First-principles data

Crystal, Symmetry, Method, Mean atomic volume [Å3/atom]
MgGa2Ge2, P-3m1, r²SCAN+rVV10, 19.8
cubic Li2PtGe, F-43m, r2SCAN, 13.5
ScNb3O6, R32, HSE06, 11.9
hexagonal TmGaSi, P-6m2, r2SCAN, 18.7